Simulation summary

- β-Si<sub>3</sub>N<sub>4</sub>(0001) with surface group densities of 6.0 nm⁻² for OH and 6.0 nm⁻² for NH, etch step (*N)2(*NH)Si(OH) + HF(g) + H2O(g) → (*N)(*NH)SiF(OH) + *NH + H2O(g) (HF breaking the Si-N back bond (to *N), with H2O as the proton's relay), simulation box with 1.50 nm² in-plane area: r2SCAN+rVV10 (remark: not checked against measurements; a better way to the gas may need less; the surface is metastable, as it has a lower form) desorption energy of the gaseous product 0.55 eV
- HfZrO4 (Pc), S on O's site, on the O site with 2 Hf + 1 Zr neighbours at a mean 2.11 Å, net spin 0 μB at charge +2 and 1 μB at charge +1, in a metastable form at charge +1: HISS (remark: a lower electronic state was found; one charge is never the lowest (negative U); one vibration describes it poorly; such values missed their lab check) Huang Rhys factor (charge +2, from the geometry of charge +1) 50, effective phonon energy (charge +2, along the +2/+1 configuration coordinate) 61 meV, Huang Rhys factor (charge +1, from the geometry of charge +2) 100, effective phonon energy (charge +1, along the +2/+1 configuration coordinate) 28 meV
- wurtzite GaN (P63mc), As on N's site next to P on N's site, charge +1, spin 1/2, about C1 symmetry, nucleus: Ga with 3 N at 1.92 to 1.93 Å and 1 P at 2.28 Å, 5.04 Å from the atom with the most spin: HSE06 quadrupole coupling eQVzz/h of ⁶⁹Ga 23.5 MHz, field-gradient asymmetry η 0.07, net spin on the atom (in its Voronoi cell) 0.055 electrons, net s spin on the atom (in its PAW sphere) 0.005 electrons, net p spin on the atom (in its PAW sphere) 0.030 electrons, net d spin on the atom (in its PAW sphere) 0.010 electrons
- rutile TiO<sub>2</sub>, F<sub>O</sub>-Al<sub>Ti</sub> complex, charge -1, spin 1/2, about C1 symmetry, nucleus: Ti with 6 O at 1.92 to 2.00 Å, 3.57 Å from the atom with the most spin, mean of 2 alike: r2SCAN on HSE06 geometries net spin on the atom (in its Voronoi cell) 0.027 electrons
- rutile MgF<sub>2</sub> (P4<sub>2</sub>/mnm), W<sub>i</sub>: r2SCAN (remark: this charge state isn't settled) distance from the W atom to its nearest neighbour, F (charge -1) 2.27 Å
- interstitial carbon near the 4H-SiC(0001)/Al<sub>2</sub>O<sub>3</sub> interface, 1.7 Å into the 4H-SiC from interface 2, the C face, (000-1), of 4H-SiC against Al2O3, bonded to 2 C at charge +2, bonded to 2 C + 1 Si at charge -2: HSE06 (remark: one site in one model; the defect moves or rebonds away from this site; this method missed its lab check) isotropic C-13 hyperfine coupling of the atom with the most spin (charge state +1) 116.9 MHz
- the aqueous cleavage of the Ge-Si bond of Ge(SiH3)3-SiH3 (a cluster model of SiGe) by NH2O⁻, 3 further explicit waters, etchant at 1 mol/L, an alternative to the lowest path found, direct path with no adduct: PBE0-D3(BJ)/SMD//B3LYP-D4 (remark: this method missed its lab check; ωB97M-V's barriers for Ge and SiGe are far above those from measured etch rates) Gibbs energy barrier at 25 °C (largest rise from the reactants or any minimum reached first) 156.1 kJ/mol
- monoclinic ZrO<sub>2</sub> (P2<sub>1</sub>/c), H<sub>i</sub>-Cl<sub>O</sub> complex, charge +1, spin 1/2, on the O site with 3 Zr at a mean 2.09 Å, about C1 symmetry, nucleus: H with 1 O at 0.97 Å and 1 Zr at 2.39 Å, part of the defect, 2.7 Å from the atom with the most spin: PBEsol on HSE06 geometries (remark: this charge is never the stable one) isotropic ¹H hyperfine coupling a 1.41 MHz, axial ¹H hyperfine coupling b (A∥ = a + 2b) 2.52 MHz, net spin on the atom (in its Voronoi cell) 0.036 electrons